Calculated properties

Compound & System & Functional & Remark & Largest depth attained by O along the inward normal from the uppermost host atom (negative above it) [Å] & r$_{min}$(projectile–Cu) over the trajectory [Å] \\
\hline
bare Cu(111) slab & one impact of a neutral 5 eV O atom, 0 K slab, normal-incidence trajectory whose line lies 0.71 Å and 1.90 Å from two Cu atoms at the top & r²SCAN molecular dynamics & one trajectory, not a mean & -0.93 & 1.32 \\